DFT results

HSE06 at r2SCAN's lattice predicts that F on O's site next to Mg on Si's site in alpha-quartz SiO2 [P3221] (charge -1, C1 symmetry) has a bond length r(F–Si) in the defect centre of 1.604 Å.

HSE06 at r2SCAN's lattice gives a platinum–fluorine defect pair (Pt_Si–Fᵢ) in silicon (defect charge 0, near-Cs geometry, strictly C1) a minimum F-Si bond distance at the defect in the 64-site cell with one k-point of 1.720 Å.

RPBE at r2SCAN's lattice predicts that F on C's site next to Ga on Si's site in 4H-SiC [P63mc] (4H polytype, charge 0, Cs symmetry) has a bond length r(F–Si) in the defect centre of 1.672 Å.